First-principles data

When CaClPSr in P3m1, trigonal is calculated with r2SCAN+rVV10, the Ca quadrupolar coupling constant CQ (absolute value) is 0.943 MHz, the highest ν_NQR(Ca) is 0.202 MHz, the electric field gradient (EFG) Vzz at phosphorus nuclei is 1.90 ×10²¹ V/m², the asymmetry parameter η of the P EFG tensor is 0.00, the electric field gradient (EFG) Vzz at chlorine nuclei is 0.72 ×10²¹ V/m² and the asymmetry parameter η of the Cl EFG tensor is 0.00.

We ran r2SCAN meta-GGA on LaMgNY2 in P4/mmm, tetragonal and found that its N quadrupolar coupling constant CQ (absolute value) is 0.429 MHz and its highest ν_NQR(N) is 0.322 MHz.